DFT results

Q: What does PBEsol give for P on the O site (P(O)) (next to 1 Hf, 2 La and 1 Sr) in HfLa₂SrO₆ (R3) (1 in 18)?
A: The M_tot per cell is 1 Bohr magnetons and the highest spin magnetic moment among all atomic sites is 0.539 Bohr magnetons.

Q: What does r2SCAN give for a neutral Al-on-Ga antisite in GaAl3P4 (Pmm2) (under -0.75% of biaxial strain in the (100) plane ({110} on the underlying cubic axes), 32-atom cell)?
A: The median ħω of optical transitions is 5.200 eV.

Task: estimate the mBEEF result for Al₂MoTi(010) surface (Imm2) (10.5 Å film).
Answer: work function Φ 4.4 eV

Q: What does HSE06 give for a neutral Rh-on-La antisite (Rh(La)) in Co₂Rh₃La₂B₄ (Fmmm) (33-atom cell)?
A: The DOS near E_F (about ±0.4 eV) is 0.209 states/eV per atom.

Task: estimate the PET-OMAD-S (machine-learned potential) result for Zn₈Au₃AgZr₄ (Imm2).
Answer: bulk modulus B 118 GPa

Q: What does PBEsol+D3(BJ) give for a sheet of SbSeCl (P21/m) (1 layer)?
A: The direction-averaged hole mass m_h (harmonic mean) is 0.836 m_0.

Q: What does PBEsol give for a neutral missing Se atom (v(Se)) in CdAuKSe₂ (P1̄) (30-atom cell, from the pure elements)?
A: The E_f is 1.8 eV.

Q: What does PBEsol give for YMg₂ (I4₁/amd) (remark: without LO-TO splitting)?
A: The maximum zone-center phonon frequency (no LO-TO splitting) is 220 cm⁻¹.